HSE06 run on monoclinic HgTl2SnI4(010) surface [No. 12], 9.3 Å thick layer finished: calculated band gap = 2.84 eV
PBEsol run on monoclinic Li2NbF6 [No. 12] finished: calculated band gap = 0.00 eV